DFT results

monoclinic zirconium(IV) oxide in P2₁/c, Cu_Zr, net spin 2 μB at charge +1 and 1 μB at charge 0
functional: HSE06
remark: the same atoms are lower as another defect; such values missed their lab check
ħω_eff, charge state q = +1, along the +1/0 configuration coordinate: 28 meV
lattice relaxation energy in charge state 0, starting from the relaxed structure of charge state +1: 1.04 eV
electron–phonon coupling strength (Huang–Rhys factor) in charge state 0, from the geometry of charge state +1: 26
ħω_eff, charge state q = 0, along the +1/0 configuration coordinate: 33 meV
photoluminescence linewidth at 0 K for recombination of a conduction-band electron with the defect in charge state +1: 0.49 eV

GaN(101̄0) terminated by one NH₂ per top Ga and one H per top N, after NH₂→Cl substitution of 6.1 per nm², 0.99 nm² cell
functional: r2SCAN+rVV10
back bonds broken per computational cell: 0

aminated monoclinic HfO2(001), with 3.8 bridging NH2 and 3.8 bridging OH per nm², then modified (NH2 replaced by Cl: 0.9 per nm²), recoil ejection of HfCl from the surface, kick along the outward normal to the group HfCl as a whole, which has 5 Hf-O bonds to the surface and whose Hf lies 2.54 Å below the highest atom, 1.06 nm² cell at 0 K
functional: r2SCAN
remark: on a coarse k-mesh that may miss the band edges
calculated pre-recoil slab bandgap: 4.35 eV

interstitial Au in amorphous Ir₄₅Ta₅₅, relaxed from the largest voids, mean over sites
functional: RPBE on r2SCAN geometries
remark: the same calculation in r2SCAN missed its lab check; a learned potential made the glass; single hops understate the barrier to diffusion
lowest hopping barrier (single jump): 1.64 eV